Simulation summary

Task: estimate the r2SCAN result for Zr3Ga in Pmmn.
Answer: electron-phonon resistivity at 300 K 117.6 μΩ cm

Task: estimate the PBEsol result for AsNb3P2 in No. 187 (remark: doubtful).
Answer: electron-phonon resistivity at 300 K 22.7 μΩ cm

Q: What does PBEsol give for LaNiGe in I41md?
A: The electron-phonon resistivity at 300 K is 103.8 μΩ cm.

Q: What does r2SCAN give for CaGaNiSr in No. 160?
A: The electron-phonon resistivity at 300 K is 27.5 μΩ cm.

Task: estimate the PBEsol result for AlCInSc2 in No. 123.
Answer: electron-phonon resistivity at 300 K 28.4 μΩ cm

Q: What does PBEsol give for PtZn2Cu in Cmmm?
A: The electron-phonon resistivity at 300 K is 7.3 μΩ cm.

Task: estimate the r2SCAN result for Ag in Fm-3m (-0.75% biaxial strain in the (110) plane).
Answer: electron-phonon resistivity at 300 K 1.7 μΩ cm
When unstrained Ag (fcc, Fm-3m) is measured, the resistivity is 1.6 μΩ cm (293 K).

Task: estimate the r2SCAN result for lithium gallium ditelluride in No. 166.
Answer: electron-phonon resistivity at 300 K 307.4 μΩ cm

Q: What does PBEsol give for Si3Ti2 in No. 194?
A: The electron-phonon resistivity at 300 K is 50.8 μΩ cm.

Task: estimate the r2SCAN result for Au5MgSr in No. 119.
Answer: electron-phonon resistivity at 300 K 22.9 μΩ cm

Task: estimate the PBEsol result for AgAl2Pd in No. 225.
Answer: electron-phonon resistivity at 300 K 7.6 μΩ cm

Task: estimate the PBEsol result for GaLaPd in No. 44.
Answer: electron-phonon resistivity at 300 K 46.1 μΩ cm